Formula & Symmetry & System & Theory & Remark & Result \\
\hline
Pb3C2Ge & Cm & - & DFT-PBEsol & - & N(E) within ~0.4 eV of E_F 0.192 states/eV per atom \\
BiSbO3 & Pna2_1, no. 33 & uniaxial [100] strain of +3% & DFT-PBEsol & without LO-TO splitting & top zone-centre optical mode 630 cm⁻¹ \\
Ba2SrCaS4 & P2/m & +1.5% uniaxial strain along [100] & PET-OMAD-S (machine-learned potential) & without LO-TO splitting & top zone-centre optical mode 243 cm⁻¹ \\
ordered Sn0.75Ge0.25O & R3, no. 146 & - & GLLB-SC & - & theoretical band gap 3.3 eV \\
Li2InYSe4 & P2/m, no. 10 & - & r2SCAN+D3(BJ) & - & CBM effective mass 0.40 m₀ \\
MgZrIrAl & F-43m, no. 216 & - & DFT-PBEsol & - & CBM effective mass 1.21 m₀ \\
Al2N & R-3m, no. 166 & - & DFT (LDA) & - & theoretical band gap 0.0 eV \\
RbIrTe2 & P-3m1, no. 164 & - & DFT-PBEsol & - & V/N 29 Å³ per atom \\
CsRb2BiF6 & R3, no. 146 & -1% equibiaxial strain in (0001) & DFT-PBEsol & - & static relative permittivity 7 \\
ScInPbCl6 & P312 & - & PET-OMat-S (machine-learned potential) & - & second-order elastic constant C44 4.76 GPa; ν (Hill average) 0.356; polycrystalline P-wave velocity 2.512 km/s; transverse elastic wave velocity in the polycrystal 1.189 km/s; Debye temperature Θ_D from the average sound velocity 123.8 K \\
Ba3SrN4Cl2 & P1 & - & DFT-PBEsol & - & compression modulus 45 GPa \\
AcInSe2 & R-3m & - & DFT-r2SCAN & - & theoretical band gap 1.7 eV \\
MgLa2Y & P4mm, no. 99 & -0.8% equibiaxial strain in (001) & SCAN & - & N(E) within ~0.2 eV of E_F 1.235 states/eV per atom; average electron speed at the Fermi level 2.957 10⁵ m/s; E_strained − E_unstrained 0.471 meV atom⁻¹; mean biaxial stress (tension positive) -0.224 GPa \\
BaSr5Zr6O18 & P-6m2, no. 187 & - & DFT-HSE06 & - & ρ_calc 5.260 g cm⁻³; mean distance to the closest neighbouring atom 2.180 Å; lattice parameter along the a axis 5.911 Å; c 14.72 Å; average distance between Ba and its 9 nearest neighbours 2.951 Å; average distance between Sr and its 9 nearest neighbours 2.877 Å \\
AgZn2GaTe4 & I-42m, no. 121 & - & PET-OMat-S (machine-learned potential) & - & ΔH_f -0.4 eV atom⁻¹ \\
Sc3GeO & Pm-3m, no. 221 & - & MACE-MPA-0 (machine-learned potential) & without LO-TO splitting & top zone-centre optical mode 406 cm⁻¹ \\
ScCd3AlO6 & R3m, no. 160 & - & DFT-r2SCAN & - & V/N 13 Å³ per atom \\
Ga6AsSb5 & Pmm2, no. 25 & - & DFT-PBEsol & - & Debye temperature Θ_D from the average sound velocity 258.3 K \\
Co2Sn3Pb & Fmm2 & at 2 GPa & HISS+SOC & - & V/N 18 Å³ per atom \\
Hg3GeSe4 & C2 & - & SevenNet-l3i5+D3(BJ) (machine-learned potential) & - & ΔH_f -0.1 eV atom⁻¹ \\
TaNb3CN & Imm2, no. 44 & - & AM05 & - & N(E) within ~0.2 eV of E_F 0.766 states/eV per atom \\
TaWMo4 & Cmmm & - & EAM (force field) & - & compression modulus 268 GPa \\
tetragonal YSi2 & - & uniaxial [100] strain of +1.5% & DFT-HSE06 & - & lowest zone-center optical phonon frequency (negative if imaginary) 104.4 cm⁻¹ \\
Cr2InB2 & Cmmm & +4.5% uniaxial strain along [010] & v2-sregTM & - & N(E) within ~0.2 eV of E_F 0.732 states/eV per atom \\